Computed values

| crystal | symmetry | system | functional | result |
|---|---|---|---|---|
| O12 Pb1 Sn1 Sr8 | R-3, no. 148 | - | HSE06 | calculated direct band gap 3.921 eV; median energy of optical transitions 9.942 eV |
| Co5 Mn2 Pt1 | P4mm, no. 99 | (110) in-plane biaxial strain of +3% | PBEsol | magnetic moment per atom 1.93 μB per atom |
| Au2 Gd2 In1 | P4/mbm, no. 127 | - | HSE12s | near-Fermi-level density of states (DOS, window half-width ≈ 0.2 eV) 0.434 states/eV per atom; largest on-site spin moment 7.206 μ_B |
| As1 In3 S3 | P2_1/m, no. 11 | - | PET-MAD-S 1.6 (machine-learned potential) | volume per atom 23.1 Å³/atom |